DFT results

At the DFT-HSE06 level, the ScNbB3 (001) surface (space group Cmcm) (7.8 Å thick film) (remark: doubtful: it includes the strain energy of another functional's geometry) shows a surface formation energy of 3.5 J/m^2.
According to PET-OMat-S (machine-learned potential), the CsRbTlBi (010) surface (space group Imm2) (12.5 Å thick film) has a surface formation energy of 0.1 J/m^2.
According to rVV10, the Cs2BaCd2O4 (010) surface (space group C2/m) (4.0 Å thick film) (remark: doubtful: it includes the strain energy of another functional's geometry) has a surface formation energy of 0.5 J/m^2.
At the SG4 level, the W4Mo4Cr (010) surface (space group Fmmm) (18.7 Å thick film) (remark: doubtful: it includes the strain energy of another functional's geometry) shows a surface formation energy of 3.7 J/m^2.
According to DFT-PBEsol, the La3RhAl3Ge2 (10-10) surface (space group P-62m) (18.7 Å thick film) has a surface formation energy of 1.1 J/m^2.
At the AM05 level, the (10-10) surface of Y2ZrZn3 (space group P-3m1) (8.4 Å film) (remark: doubtful: it includes the strain energy of another functional's geometry) shows a surface formation energy of 1.6 J/m^2.
At the rev-vdW-DF2 level, the Hf5MoN6 (10-10) surface (space group P-62m) (13.8 Å thick film) (remark: doubtful: it includes the strain energy of another functional's geometry) shows a surface formation energy of 2.9 J/m^2.
According to DFT-r2SCAN, the (010) surface of Au3Ag2CuIn2 (space group Cm) (4.5 Å film) has a surface formation energy of 0.8 J/m^2.
At the DFT-HSE06 level, the AlTiSiN (11-20) surface (space group P6_3mc) (7.1 Å thick film) (remark: doubtful: it includes the strain energy of another functional's geometry) shows a surface formation energy of 0.6 J/m^2.
According to BEEF-vdW, the (101) surface of Nb4VGa3 (space group I4/mcm) (8.9 Å film) (remark: doubtful: it includes the strain energy of another functional's geometry) has a surface formation energy of 2.2 J/m^2.
According to BLYP, the (010) surface of La5NS4 (space group R-3m) (7.9 Å film) (remark: doubtful: it includes the strain energy of another functional's geometry) has a surface formation energy of 0.8 J/m^2.
According to MACE-MPA-0 (machine-learned potential), the silicon carbide (010) surface (space group Amm2) (9.4 Å thick film) has a surface formation energy of 1.9 J/m^2. As measured, SiC (phase not stated) has a mean surface energy of 2.8 J/m² (ceramic).
According to MACE-MPA-0 (machine-learned potential), the double perovskite LiLa2SbO6 (010) surface (5.7 Å thick film) has a surface formation energy of 1.0 J/m^2.
According to PET-OMat-S (machine-learned potential), the ordered PbSe0.75Te0.25 (001) surface (space group P2_1/m) (10.1 Å thick film) has a surface formation energy of 0.3 J/m^2.
According to MACE-MPA-0 (machine-learned potential), the Zr3NbC2N2 (11-20) surface (space group R-3m) (8.1 Å thick film) has a surface formation energy of 2.7 J/m^2.
At the DFT-PBEsol level, the SrPtAl2 (11-20) surface (space group R-3m) (8.6 Å thick film) shows a surface formation energy of 1.2 J/m^2.